cubic ReO3 (space group Pm-3m), 3 GPa / SOGGA / lowest zone-centre optic mode frequency (negative when imaginary) 365.5 cm⁻¹
C15 Co2Nb (space group Fd-3m), +3% biaxial (001) strain at constant perpendicular cell length / r2SCAN / lowest zone-centre optic mode frequency (negative when imaginary) -79.67 cm⁻¹